Relaxed structures from a DFT study of Li at the coincidence interface of Cu(111) with Ru(0001)

They can include metastable forms and reference structures, such as a clean host or a free molecule. Learned potentials proposed many of the starting structures, and made any amorphous part.

A periodic cell (Cu90LiRu48), relaxed in r2SCAN with the first 25 atoms held:
139
Lattice="8.8487 2.1895 0 -6.3205 6.5684 0 0 0 23.3596" pbc="T T T"
Ru 1.865 1.82 19.224
Ru -0.64 2.51 19.224
Ru 6.286 2.876 19.211
Ru 3.736 3.631 19.201
Ru 1.248 4.398 19.211
Ru -1.245 5.075 19.206
Ru 5.706 5.415 19.201
Ru -3.764 5.81 19.211
Ru 3.176 6.228 19.201
Ru -6.305 6.564 19.224
Ru 0.625 6.946 19.206
Ru -1.931 7.631 19.206
Cu 0.414 1.442 21.442
Cu 3.009 1.428 21.478
Cu 5.542 1.465 21.459
Cu 1.751 3.516 21.503
Cu -0.872 3.696 21.478
Cu 6.797 3.752 21.503
Cu 0.398 5.747 21.459
Cu -4.779 5.815 21.503
Cu -2.171 5.871 21.459
Cu 1.633 7.959 21.478
Cu 4.341 3.645 21.597
Cu -3.459 3.742 21.597
Cu 2.886 5.696 21.597
Cu 1.687 0.738 0.178
Cu -2.115 2.925 0.222
Cu 0.399 2.898 0.178
Cu 2.968 2.902 0.223
Cu 5.529 2.896 0.234
Cu 8.023 2.892 0.178
Cu -3.389 5.144 0.234
Cu -0.872 5.103 0.192
Cu 1.649 5.056 0.236
Cu -2.087 7.304 0.192
Cu 0.427 7.257 0.192
Cu 2.935 7.269 0.222
Cu 4.213 5.095 0.281
Cu -0.839 2.167 2.263
Cu 1.685 2.185 2.263
Cu 4.23 2.183 2.275
Cu 6.769 2.163 2.269
Cu -2.109 4.371 2.276
Cu 0.406 4.357 2.271
Cu 2.947 4.362 2.296
Cu 5.492 4.361 2.295
Cu 1.694 6.546 2.277
Cu -5.881 6.559 2.263
Cu -3.36 6.58 2.269
Cu -0.835 6.556 2.261
Cu 4.222 6.565 2.296
Cu 0.438 1.45 4.336
Cu 5.498 1.448 4.325
Cu 2.963 1.461 4.332
Cu -3.356 3.637 4.346
Cu -0.835 3.629 4.335
Cu 1.689 3.641 4.342
Cu 4.229 3.641 4.345
Cu 6.763 3.627 4.34
Cu -4.61 5.838 4.34
Cu -2.091 5.831 4.327
Cu 0.435 5.825 4.328
Cu 2.967 5.828 4.347
Cu 1.715 8.015 4.332
Cu 1.716 0.733 6.408
Cu -2.09 2.89 6.399
Cu 0.435 2.909 6.411
Cu 2.962 2.928 6.396
Cu 5.498 2.904 6.4
Cu 8.042 2.904 6.409
Cu -3.337 5.097 6.401
Cu -0.82 5.091 6.381
Cu 1.706 5.109 6.403
Cu 4.237 5.099 6.415
Cu -2.086 7.295 6.378
Cu 0.457 7.294 6.378
Cu 2.997 7.293 6.397
Cu 4.197 2.192 8.436
Cu -2.059 4.324 8.445
Cu -0.805 6.561 8.392
Cu 1.754 6.6 8.443
Cu -0.82 2.164 8.487
Cu 1.707 2.201 8.482
Cu 6.771 2.192 8.456
Cu 0.462 4.377 8.466
Cu 2.972 4.4 8.485
Cu 5.487 4.352 8.484
Cu -3.336 6.547 8.455
Cu -5.839 6.562 8.482
Cu 4.274 6.551 8.484
Cu 5.397 1.45 10.425
Cu -1.976 5.738 10.437
Cu 0.523 5.96 10.446
Cu 2.928 1.335 10.524
Cu -0.68 3.647 10.543
Cu 1.668 8.146 10.534
Li 0.459 1.456 10.588
Cu -3.273 3.591 10.578
Cu 4.158 3.615 10.572
Cu 1.753 3.703 10.562
Cu 6.694 3.65 10.559
Cu -4.548 5.765 10.559
Cu 3.01 5.916 10.582
Ru 3.383 2.189 12.822
Ru 0.822 2.886 12.822
Ru 7.814 3.243 12.822
Ru -1.714 3.621 12.823
Ru 5.293 3.998 12.828
Ru 2.735 4.691 12.828
Ru 0.184 5.406 12.83
Ru -2.35 6.212 12.832
Ru 4.61 6.555 12.828
Ru -4.848 6.927 12.822
Ru 2.114 7.242 12.823
Ru -0.383 8.003 12.833
Ru 1.893 1.805 14.941
Ru -0.641 2.529 14.942
Ru 6.318 2.897 14.938
Ru 1.261 4.352 14.94
Ru -1.279 5.083 14.917
Ru -3.801 5.815 14.941
Ru 0.632 6.902 14.918
Ru -1.899 7.648 14.914
Ru 2.526 8.729 14.943
Ru 3.79 3.633 14.956
Ru 5.676 5.448 14.958
Ru 3.16 6.174 14.96
Ru 3.364 2.166 17.098
Ru 0.834 2.902 17.099
Ru 7.788 3.257 17.1
Ru -1.688 3.628 17.098
Ru 5.258 3.984 17.115
Ru 2.727 4.73 17.114
Ru 0.199 5.458 17.075
Ru -2.315 6.185 17.077
Ru 4.638 6.548 17.117
Ru -4.846 6.914 17.101
Ru 2.099 7.279 17.099
Ru -0.43 7.999 17.077

A periodic cell (Cu90LiRu48), relaxed in r2SCAN with the first 25 atoms held:
139
Lattice="8.8487 2.1895 0 -6.3205 6.5684 0 0 0 23.3596" pbc="T T T"
Ru 1.865 1.82 19.224
Ru -0.64 2.51 19.224
Ru 6.286 2.876 19.211
Ru 3.736 3.631 19.201
Ru 1.248 4.398 19.211
Ru -1.245 5.075 19.206
Ru 5.706 5.415 19.201
Ru -3.764 5.81 19.211
Ru 3.176 6.228 19.201
Ru -6.305 6.564 19.224
Ru 0.625 6.946 19.206
Ru -1.931 7.631 19.206
Cu 0.414 1.442 21.442
Cu 3.009 1.428 21.478
Cu 5.542 1.465 21.459
Cu 1.751 3.516 21.503
Cu -0.872 3.696 21.478
Cu 6.797 3.752 21.503
Cu 0.398 5.747 21.459
Cu -4.779 5.815 21.503
Cu -2.171 5.871 21.459
Cu 1.633 7.959 21.478
Cu 4.341 3.645 21.597
Cu -3.459 3.742 21.597
Cu 2.886 5.696 21.597
Cu 1.683 0.736 0.178
Cu -2.119 2.923 0.223
Cu 0.395 2.896 0.178
Cu 2.964 2.9 0.222
Cu 5.525 2.894 0.233
Cu 8.018 2.89 0.178
Cu -3.394 5.143 0.234
Cu -0.876 5.102 0.192
Cu 1.645 5.054 0.235
Cu -2.092 7.302 0.193
Cu 0.422 7.255 0.192
Cu 2.932 7.267 0.223
Cu 4.208 5.094 0.28
Cu -0.848 2.163 2.264
Cu 1.676 2.181 2.263
Cu 4.223 2.18 2.273
Cu 6.76 2.159 2.27
Cu -2.118 4.368 2.277
Cu 0.397 4.354 2.272
Cu 2.939 4.357 2.294
Cu 5.48 4.359 2.294
Cu 1.685 6.542 2.276
Cu -5.889 6.556 2.263
Cu -3.369 6.576 2.27
Cu -0.843 6.552 2.261
Cu 4.214 6.561 2.297
Cu 0.426 1.444 4.337
Cu 5.487 1.443 4.328
Cu 2.954 1.459 4.327
Cu -0.847 3.623 4.338
Cu 1.674 3.635 4.344
Cu 4.214 3.635 4.348
Cu 6.746 3.625 4.334
Cu -4.623 5.834 4.339
Cu -2.105 5.825 4.329
Cu 0.422 5.821 4.329
Cu 2.954 5.82 4.341
Cu 1.702 8.011 4.332
Cu -3.367 3.632 4.351
Cu 1.704 0.728 6.402
Cu -2.103 2.883 6.406
Cu 0.418 2.89 6.421
Cu 2.938 2.918 6.404
Cu 5.477 2.899 6.398
Cu 8.018 2.9 6.402
Cu -3.362 5.094 6.405
Cu -0.836 5.085 6.38
Cu 1.691 5.101 6.399
Cu 4.221 5.092 6.414
Cu -2.1 7.289 6.378
Cu 0.45 7.293 6.385
Cu 2.98 7.285 6.394
Cu 4.165 2.185 8.438
Cu -2.08 4.323 8.443
Cu -0.817 6.554 8.395
Cu 1.734 6.584 8.439
Cu -0.842 2.157 8.5
Cu 1.679 2.197 8.497
Cu 6.725 2.174 8.453
Cu 5.473 4.337 8.482
Cu 0.441 4.373 8.456
Cu 2.958 4.399 8.484
Cu -3.337 6.538 8.45
Cu 4.264 6.537 8.484
Li -5.859 6.556 8.508
Cu 5.352 1.441 10.438
Cu -2 5.722 10.44
Cu 0.498 5.954 10.442
Cu 2.888 1.324 10.52
Cu -0.692 3.645 10.537
Cu 1.617 8.133 10.544
Cu 0.429 1.452 10.604
Cu -3.297 3.587 10.577
Cu 4.152 3.617 10.572
Cu 1.742 3.685 10.56
Cu 6.694 3.652 10.551
Cu -4.573 5.755 10.569
Cu 2.98 5.913 10.57
Ru 1.472 0.366 12.81
Ru 3.397 2.189 12.822
Ru 0.824 2.884 12.819
Ru 7.82 3.244 12.811
Ru -1.717 3.63 12.827
Ru 5.295 4.002 12.826
Ru 2.739 4.69 12.825
Ru 0.186 5.408 12.834
Ru -2.343 6.215 12.837
Ru 4.61 6.553 12.835
Ru 2.116 7.236 12.826
Ru -0.377 8.001 12.838
Ru 1.896 1.806 14.938
Ru -0.64 2.529 14.94
Ru 6.319 2.898 14.937
Ru 1.264 4.353 14.938
Ru -1.276 5.084 14.92
Ru -3.798 5.816 14.939
Ru 0.635 6.904 14.921
Ru -1.896 7.648 14.919
Ru 2.529 8.73 14.94
Ru 3.791 3.634 14.956
Ru 5.677 5.448 14.958
Ru 3.163 6.175 14.962
Ru 3.365 2.167 17.098
Ru 0.835 2.903 17.097
Ru 7.789 3.257 17.098
Ru -1.687 3.627 17.098
Ru 5.259 3.984 17.117
Ru 2.728 4.73 17.115
Ru 0.201 5.458 17.076
Ru -2.314 6.185 17.078
Ru 4.64 6.549 17.118
Ru -4.844 6.914 17.099
Ru 2.101 7.28 17.099
Ru -0.428 8 17.078

A periodic cell (Cu90LiRu48), relaxed in r2SCAN with the first 25 atoms held:
139
Lattice="8.8487 2.1895 0 -6.3205 6.5684 0 0 0 23.3596" pbc="T T T"
Ru 1.865 1.82 19.224
Ru -0.64 2.51 19.224
Ru 6.286 2.876 19.211
Ru 3.736 3.631 19.201
Ru 1.248 4.398 19.211
Ru -1.245 5.075 19.206
Ru 5.706 5.415 19.201
Ru -3.764 5.81 19.211
Ru 3.176 6.228 19.201
Ru -6.305 6.564 19.224
Ru 0.625 6.946 19.206
Ru -1.931 7.631 19.206
Cu 0.414 1.442 21.442
Cu 3.009 1.428 21.478
Cu 5.542 1.465 21.459
Cu 1.751 3.516 21.503
Cu -0.872 3.696 21.478
Cu 6.797 3.752 21.503
Cu 0.398 5.747 21.459
Cu -4.779 5.815 21.503
Cu -2.171 5.871 21.459
Cu 1.633 7.959 21.478
Cu 4.341 3.645 21.597
Cu -3.459 3.742 21.597
Cu 2.886 5.696 21.597
Cu 1.686 0.738 0.176
Cu -2.118 2.924 0.223
Cu 0.396 2.897 0.177
Cu 2.966 2.902 0.224
Cu 5.526 2.895 0.235
Cu 8.02 2.89 0.177
Cu -3.392 5.144 0.235
Cu -0.875 5.103 0.192
Cu 1.647 5.055 0.236
Cu -2.09 7.304 0.193
Cu 0.424 7.256 0.193
Cu 2.933 7.268 0.224
Cu 4.21 5.094 0.282
Cu -0.845 2.163 2.261
Cu 1.677 2.185 2.261
Cu 4.224 2.182 2.277
Cu 6.763 2.161 2.271
Cu -2.116 4.369 2.277
Cu 0.4 4.356 2.272
Cu 2.942 4.362 2.299
Cu 5.485 4.36 2.298
Cu 1.688 6.544 2.278
Cu -5.885 6.558 2.261
Cu -3.366 6.579 2.271
Cu -0.841 6.555 2.262
Cu 4.216 6.563 2.299
Cu 0.43 1.447 4.338
Cu 5.49 1.445 4.327
Cu 2.949 1.463 4.327
Cu -0.844 3.62 4.329
Cu 1.68 3.641 4.344
Cu 6.753 3.623 4.343
Cu -4.617 5.836 4.343
Cu -2.099 5.829 4.328
Cu 0.426 5.824 4.329
Cu 1.712 8.016 4.327
Cu -3.363 3.634 4.352
Cu 4.219 3.637 4.352
Cu 2.958 5.828 4.353
Cu 1.704 0.73 6.411
Cu -2.097 2.881 6.406
Cu 0.424 2.905 6.413
Cu 2.942 2.925 6.404
Cu 5.483 2.89 6.407
Cu 8.03 2.901 6.412
Cu -3.337 5.097 6.406
Cu -0.831 5.083 6.374
Cu 1.688 5.114 6.409
Cu 4.226 5.097 6.416
Cu -2.102 7.295 6.372
Cu 0.45 7.293 6.373
Cu 2.989 7.297 6.406
Cu 4.17 2.194 8.439
Cu -2.071 4.307 8.444
Cu -3.352 6.533 8.45
Li -0.82 6.559 8.398
Cu 1.751 6.603 8.444
Cu -0.821 2.165 8.501
Cu 1.69 2.183 8.497
Cu 6.745 2.193 8.451
Cu 5.47 4.34 8.485
Cu 0.459 4.379 8.457
Cu 2.955 4.404 8.485
Cu 4.27 6.547 8.484
Cu -5.867 6.567 8.498
Cu 5.369 1.453 10.436
Cu -2.003 5.723 10.44
Cu 0.513 5.953 10.449
Cu 2.919 1.317 10.521
Cu -0.686 3.662 10.533
Cu 1.625 8.133 10.528
Cu 0.44 1.449 10.595
Cu -3.294 3.594 10.575
Cu 4.157 3.616 10.571
Cu 1.75 3.679 10.559
Cu 6.695 3.663 10.558
Cu -4.592 5.763 10.557
Cu 2.99 5.9 10.578
Ru 1.472 0.364 12.812
Ru 3.394 2.191 12.824
Ru 0.82 2.88 12.812
Ru 7.82 3.244 12.812
Ru -1.72 3.628 12.825
Ru 5.294 4.001 12.828
Ru 2.737 4.69 12.828
Ru 0.183 5.405 12.836
Ru -2.345 6.216 12.837
Ru 4.608 6.555 12.829
Ru 2.114 7.235 12.824
Ru -0.377 7.999 12.836
Ru 1.895 1.806 14.939
Ru -0.641 2.529 14.94
Ru 6.318 2.897 14.935
Ru 1.262 4.353 14.938
Ru -1.278 5.083 14.92
Ru -3.799 5.815 14.938
Ru 0.635 6.903 14.921
Ru -1.897 7.648 14.918
Ru 2.528 8.729 14.941
Ru 3.79 3.633 14.957
Ru 5.677 5.448 14.958
Ru 3.162 6.175 14.961
Ru 3.365 2.166 17.098
Ru 0.834 2.903 17.097
Ru 7.788 3.257 17.098
Ru -1.688 3.627 17.098
Ru 5.258 3.984 17.117
Ru 2.728 4.73 17.116
Ru 0.2 5.458 17.076
Ru -2.315 6.185 17.078
Ru 4.639 6.549 17.117
Ru -4.845 6.914 17.099
Ru 2.1 7.28 17.099
Ru -0.429 8 17.078

A slab (Cu91LiRu48), relaxed in r2SCAN with the first 25 atoms held:
140
Lattice="8.8487 2.1895 0 -6.3205 6.5684 0 0 0 34.05" pbc="T T F"
Ru 1.866 1.82 12.896
Ru -0.639 2.51 12.896
Ru 6.286 2.876 12.884
Ru 3.737 3.631 12.874
Ru 1.248 4.398 12.884
Ru -1.245 5.075 12.879
Ru 5.706 5.415 12.874
Ru -3.764 5.81 12.884
Ru 3.176 6.228 12.874
Ru -6.305 6.564 12.896
Ru 0.625 6.947 12.879
Ru -1.93 7.631 12.879
Cu 0.414 1.442 15.114
Cu 5.542 1.466 15.132
Cu 0.399 5.747 15.132
Cu -2.17 5.871 15.132
Cu 3.009 1.429 15.15
Cu 1.751 3.516 15.176
Cu -0.872 3.696 15.15
Cu 6.798 3.752 15.176
Cu -4.779 5.815 15.176
Cu 1.633 7.959 15.15
Cu 4.342 3.646 15.269
Cu -3.458 3.742 15.269
Cu 2.887 5.697 15.269
Li 2.529 8.729 4.222
Ru 3.355 2.172 6.504
Ru 0.826 2.894 6.498
Ru 7.778 3.27 6.507
Ru -1.699 3.624 6.504
Ru 5.257 3.995 6.506
Ru 2.726 4.729 6.507
Ru 0.201 5.456 6.5
Ru -2.332 6.187 6.501
Ru 4.62 6.555 6.502
Ru -4.846 6.921 6.508
Ru 2.095 7.271 6.508
Ru -0.427 8.011 6.495
Ru 1.886 1.811 8.619
Ru -0.642 2.539 8.618
Ru 6.305 2.902 8.612
Ru 3.78 3.632 8.602
Ru 1.255 4.362 8.603
Ru -1.275 5.088 8.596
Ru 5.678 5.453 8.602
Ru -3.8 5.817 8.612
Ru 3.154 6.183 8.611
Ru 0.62 6.915 8.605
Ru -1.909 7.646 8.597
Ru 2.519 8.74 8.609
Ru 3.363 2.171 10.774
Ru 0.833 2.907 10.778
Ru 7.784 3.263 10.777
Ru -1.693 3.631 10.774
Ru 5.253 3.991 10.787
Ru 2.727 4.732 10.786
Ru 0.2 5.46 10.752
Ru -2.317 6.186 10.752
Ru 4.636 6.549 10.785
Ru -4.848 6.915 10.776
Ru 2.1 7.283 10.771
Ru -0.433 8.005 10.751
Cu 1.681 0.729 17.213
Cu 0.393 2.889 17.214
Cu 8.016 2.883 17.213
Cu -0.877 5.096 17.23
Cu 0.42 7.249 17.23
Cu -2.094 7.296 17.229
Cu -2.122 2.917 17.258
Cu 2.962 2.894 17.258
Cu 5.521 2.888 17.271
Cu 1.644 5.048 17.27
Cu -3.395 5.136 17.271
Cu 4.206 5.087 17.315
Cu 2.929 7.26 17.258
Cu -0.855 2.155 19.3
Cu 1.67 2.171 19.3
Cu 4.213 2.169 19.316
Cu 6.75 2.151 19.311
Cu 0.392 4.345 19.31
Cu 5.475 4.348 19.333
Cu -2.125 4.358 19.316
Cu 2.933 4.35 19.332
Cu -5.899 6.545 19.3
Cu -0.852 6.543 19.304
Cu 1.676 6.533 19.315
Cu -3.378 6.565 19.311
Cu 4.205 6.551 19.333
Cu 0.409 1.428 21.37
Cu 2.936 1.435 21.376
Cu 5.468 1.428 21.376
Cu -3.383 3.618 21.388
Cu -0.861 3.613 21.375
Cu 1.667 3.617 21.379
Cu 4.201 3.618 21.387
Cu 6.733 3.612 21.38
Cu -4.645 5.813 21.38
Cu -2.12 5.81 21.376
Cu 0.406 5.805 21.375
Cu 2.937 5.807 21.387
Cu 1.679 7.994 21.376
Cu 1.67 0.699 23.441
Cu -2.122 2.885 23.445
Cu 0.404 2.886 23.441
Cu 2.932 2.888 23.445
Cu 5.463 2.886 23.444
Cu 7.992 2.885 23.441
Cu -3.386 5.078 23.444
Cu -0.859 5.075 23.44
Cu 1.668 5.076 23.444
Cu 4.198 5.076 23.449
Cu -2.122 7.267 23.44
Cu 0.407 7.265 23.44
Cu 2.935 7.267 23.445
Cu -0.861 2.149 25.5
Cu 1.667 2.15 25.5
Cu 4.195 2.149 25.5
Cu 6.724 2.149 25.499
Cu -2.125 4.339 25.5
Cu 0.402 4.338 25.499
Cu 2.93 4.339 25.503
Cu 5.46 4.338 25.503
Cu -5.917 6.529 25.5
Cu -3.389 6.529 25.5
Cu -0.861 6.528 25.498
Cu 1.667 6.528 25.5
Cu 4.196 6.529 25.503
Cu 0.403 1.417 27.543
Cu 2.931 1.417 27.542
Cu 5.46 1.416 27.541
Cu -3.389 3.606 27.544
Cu -0.861 3.606 27.543
Cu 1.667 3.606 27.543
Cu 4.195 3.606 27.544
Cu 6.724 3.606 27.544
Cu -4.653 5.796 27.543
Cu -2.125 5.796 27.541
Cu 0.403 5.796 27.541
Cu 2.931 5.796 27.544
Cu 1.667 7.985 27.542

A slab (Cu91LiRu48), relaxed in r2SCAN with the first 25 atoms held:
140
Lattice="8.8487 2.1895 0 -6.3205 6.5684 0 0 0 34.05" pbc="T T F"
Ru 1.866 1.82 12.896
Ru -0.639 2.51 12.896
Ru 6.286 2.876 12.884
Ru 3.737 3.631 12.874
Ru 1.248 4.398 12.884
Ru -1.245 5.075 12.879
Ru 5.706 5.415 12.874
Ru -3.764 5.81 12.884
Ru 3.176 6.228 12.874
Ru -6.305 6.564 12.896
Ru 0.625 6.947 12.879
Ru -1.93 7.631 12.879
Cu 0.414 1.442 15.114
Cu 5.542 1.466 15.132
Cu 0.399 5.747 15.132
Cu -2.17 5.871 15.132
Cu 3.009 1.429 15.15
Cu 1.751 3.516 15.176
Cu -0.872 3.696 15.15
Cu 6.798 3.752 15.176
Cu -4.779 5.815 15.176
Cu 1.633 7.959 15.15
Cu 4.342 3.646 15.269
Cu -3.458 3.742 15.269
Cu 2.887 5.697 15.269
Li 3.567 7.653 4.222
Ru 3.354 2.173 6.505
Ru 0.829 2.899 6.504
Ru 7.79 3.257 6.498
Ru -1.701 3.626 6.504
Ru 5.255 3.997 6.507
Ru 2.729 4.734 6.502
Ru 0.199 5.456 6.501
Ru -2.337 6.183 6.496
Ru 4.632 6.543 6.513
Ru -4.853 6.927 6.509
Ru 2.088 7.278 6.509
Ru -0.432 8.008 6.501
Ru 1.885 1.811 8.623
Ru -0.643 2.536 8.61
Ru 6.308 2.902 8.604
Ru 3.78 3.632 8.603
Ru 1.254 4.361 8.603
Ru -1.274 5.087 8.597
Ru 5.679 5.45 8.615
Ru -3.802 5.82 8.61
Ru 3.151 6.184 8.609
Ru 0.621 6.916 8.608
Ru -1.908 7.647 8.597
Ru 2.518 8.741 8.617
Ru 3.362 2.171 10.774
Ru 0.832 2.908 10.779
Ru 7.783 3.263 10.777
Ru -1.69 3.631 10.774
Ru 5.254 3.988 10.787
Ru 2.727 4.732 10.784
Ru 0.201 5.461 10.752
Ru -2.317 6.185 10.75
Ru 4.636 6.55 10.784
Ru -4.848 6.915 10.778
Ru 2.1 7.283 10.773
Ru -0.433 8.006 10.752
Cu 1.681 0.729 17.213
Cu 0.393 2.889 17.213
Cu 8.016 2.883 17.213
Cu -0.877 5.096 17.229
Cu 0.42 7.249 17.229
Cu -2.094 7.296 17.229
Cu -2.122 2.917 17.258
Cu 2.962 2.894 17.258
Cu 5.521 2.888 17.27
Cu 1.644 5.048 17.27
Cu -3.395 5.136 17.271
Cu 4.206 5.087 17.314
Cu 2.93 7.26 17.258
Cu -0.855 2.154 19.299
Cu 1.67 2.171 19.299
Cu 4.213 2.168 19.315
Cu 6.75 2.15 19.31
Cu 0.392 4.344 19.309
Cu 2.933 4.35 19.332
Cu 5.475 4.348 19.333
Cu -2.125 4.358 19.316
Cu -5.899 6.544 19.299
Cu -0.852 6.542 19.304
Cu 1.676 6.532 19.315
Cu -3.378 6.564 19.31
Cu 4.205 6.55 19.333
Cu 0.409 1.427 21.369
Cu 2.936 1.434 21.375
Cu 5.468 1.427 21.375
Cu -3.383 3.617 21.387
Cu -0.86 3.613 21.375
Cu 1.667 3.617 21.378
Cu 4.201 3.617 21.386
Cu 6.733 3.612 21.379
Cu -4.644 5.812 21.379
Cu -2.12 5.81 21.375
Cu 0.407 5.804 21.375
Cu 2.937 5.807 21.387
Cu 1.679 7.994 21.375
Cu 1.67 0.699 23.44
Cu -2.122 2.884 23.444
Cu 0.404 2.885 23.44
Cu 2.932 2.887 23.444
Cu 5.463 2.885 23.443
Cu 7.992 2.885 23.44
Cu -3.386 5.077 23.443
Cu -0.859 5.075 23.439
Cu 1.668 5.075 23.443
Cu 4.198 5.076 23.448
Cu -2.122 7.266 23.439
Cu 0.407 7.264 23.439
Cu 2.935 7.266 23.444
Cu -0.861 2.148 25.499
Cu 1.666 2.149 25.499
Cu 4.195 2.149 25.499
Cu 6.724 2.148 25.498
Cu -2.125 4.338 25.499
Cu 0.402 4.337 25.498
Cu 2.931 4.338 25.502
Cu 5.46 4.337 25.502
Cu -5.917 6.528 25.499
Cu -3.389 6.528 25.498
Cu -0.861 6.527 25.496
Cu 1.667 6.528 25.499
Cu 4.196 6.528 25.502
Cu 0.403 1.416 27.541
Cu 2.931 1.416 27.54
Cu 5.46 1.415 27.54
Cu -3.389 3.605 27.543
Cu -0.861 3.605 27.541
Cu 1.667 3.605 27.542
Cu 4.195 3.605 27.543
Cu 6.724 3.605 27.542
Cu -4.653 5.795 27.541
Cu -2.125 5.795 27.54
Cu 0.403 5.795 27.54
Cu 2.931 5.795 27.543
Cu 1.667 7.984 27.541

A slab (Cu90LiRu48), relaxed in r2SCAN with the first 25 atoms held:
139
Lattice="8.8487 2.1895 0 -6.3205 6.5684 0 0 0 34.05" pbc="T T F"
Ru 1.866 1.82 12.896
Ru -0.639 2.51 12.896
Ru 6.286 2.876 12.884
Ru 3.737 3.631 12.874
Ru 1.248 4.398 12.884
Ru -1.245 5.075 12.879
Ru 5.706 5.415 12.874
Ru -3.764 5.81 12.884
Ru 3.176 6.228 12.874
Ru -6.305 6.564 12.896
Ru 0.625 6.947 12.879
Ru -1.93 7.631 12.879
Cu 0.414 1.442 15.114
Cu 5.542 1.466 15.132
Cu 0.399 5.747 15.132
Cu -2.17 5.871 15.132
Cu 3.009 1.429 15.15
Cu 1.751 3.516 15.176
Cu -0.872 3.696 15.15
Cu 6.798 3.752 15.176
Cu -4.779 5.815 15.176
Cu 1.633 7.959 15.15
Cu 4.342 3.646 15.269
Cu -3.458 3.742 15.269
Cu 2.887 5.697 15.269
Ru 3.356 2.174 6.508
Ru 0.827 2.9 6.508
Ru 7.784 3.263 6.508
Ru -1.699 3.627 6.507
Ru 5.254 3.995 6.51
Ru 2.726 4.726 6.51
Ru 0.198 5.454 6.504
Ru -2.33 6.186 6.505
Ru 4.624 6.549 6.51
Ru -4.856 6.917 6.508
Ru 2.098 7.28 6.507
Ru -0.433 8.009 6.504
Ru 1.885 1.807 8.612
Ru -0.643 2.535 8.613
Ru 6.309 2.902 8.607
Ru 3.78 3.632 8.605
Ru 1.255 4.361 8.606
Ru -1.275 5.088 8.6
Ru 5.677 5.453 8.605
Ru -3.803 5.819 8.606
Ru 3.152 6.186 8.604
Ru 0.624 6.916 8.599
Ru -1.909 7.646 8.599
Ru 2.519 8.74 8.612
Ru 3.361 2.171 10.775
Ru 0.833 2.907 10.78
Ru 7.784 3.262 10.781
Ru -1.691 3.63 10.775
Ru 5.254 3.99 10.788
Ru 2.728 4.734 10.787
Ru 0.201 5.462 10.753
Ru -2.319 6.185 10.753
Ru 4.636 6.55 10.787
Ru -4.848 6.915 10.78
Ru 2.099 7.283 10.775
Ru -0.432 8.005 10.753
Cu 1.682 0.728 17.214
Cu 0.393 2.889 17.213
Cu 8.015 2.883 17.213
Cu -0.877 5.096 17.23
Cu 0.419 7.249 17.23
Cu -2.094 7.296 17.229
Cu -2.121 2.917 17.259
Cu 2.962 2.894 17.257
Cu 5.521 2.888 17.27
Cu 1.644 5.047 17.269
Cu -3.395 5.136 17.271
Cu 4.206 5.087 17.314
Cu 2.929 7.26 17.258
Cu -0.854 2.155 19.301
Cu 1.671 2.169 19.297
Cu 4.213 2.168 19.316
Cu 6.749 2.15 19.311
Cu 0.392 4.344 19.309
Cu 2.933 4.349 19.331
Cu 5.475 4.35 19.332
Cu -2.125 4.359 19.318
Cu -5.9 6.543 19.3
Cu -0.854 6.541 19.306
Cu 1.674 6.531 19.314
Cu 4.205 6.55 19.332
Cu -3.376 6.563 19.313
Cu 0.412 1.426 21.367
Cu 2.938 1.432 21.377
Cu 5.466 1.426 21.376
Cu -3.383 3.62 21.389
Cu -0.861 3.615 21.377
Cu 1.667 3.614 21.375
Cu 4.201 3.619 21.383
Cu 6.731 3.615 21.377
Cu -4.642 5.81 21.381
Cu -2.121 5.809 21.387
Cu 0.403 5.803 21.377
Cu 2.935 5.806 21.384
Cu 1.677 7.991 21.373
Cu 1.676 0.694 23.442
Cu -2.123 2.891 23.447
Cu 0.404 2.885 23.433
Cu 2.935 2.886 23.439
Cu 5.462 2.884 23.436
Cu 7.992 2.884 23.425
Cu 1.666 5.072 23.438
Cu 4.197 5.078 23.444
Cu 0.4 7.26 23.441
Cu 2.935 7.264 23.437
Cu -3.383 5.078 23.46
Cu -0.863 5.075 23.456
Cu -2.122 7.262 23.456
Cu -0.862 2.143 25.483
Cu 1.661 2.15 25.484
Cu 4.195 2.143 25.496
Cu 6.729 2.148 25.481
Cu 0.397 4.339 25.496
Cu 2.93 4.337 25.497
Cu 5.46 4.331 25.487
Cu -2.126 4.356 25.547
Cu -5.92 6.53 25.482
Cu -3.374 6.518 25.545
Cu -0.877 6.518 25.542
Cu 1.671 6.529 25.483
Cu 4.2 6.529 25.5
Cu 0.409 1.401 27.536
Cu 2.911 1.45 27.516
Cu 5.473 1.454 27.514
Cu -3.409 3.569 27.518
Cu -0.835 3.572 27.516
Cu 1.663 3.614 27.543
Cu 4.188 3.596 27.544
Cu 6.732 3.616 27.536
Cu -4.694 5.787 27.516
Cu 0.442 5.794 27.514
Cu 2.94 5.792 27.544
Cu 1.652 7.984 27.535
Li -2.125 5.793 28.146
